## Zr₂N₂O (P2₁/m, no. 11), +3% equibiaxial strain in (001)
r²SCAN results
minimum optical phonon frequency ω_min at the Γ point (imaginary modes negative): -43.76 cm-1

## Mg₃Y₂Bi₄ (P-43m, no. 215)
MACE-MPA-0 (machine-learned potential) results
minimum optical phonon frequency ω_min at the Γ point (imaginary modes negative): 29.19 cm-1

## InBAs₂ (P-4m2, no. 115)
GGA-PBE results
minimum optical phonon frequency ω_min at the Γ point (imaginary modes negative): 72.98 cm-1

## w-boron nitride (P6₃mc, no. 186), +1.2% equibiaxial strain in (0001)
non-SCC DFTB (tight binding) results
minimum optical phonon frequency ω_min at the Γ point (imaginary modes negative): 458.8 cm-1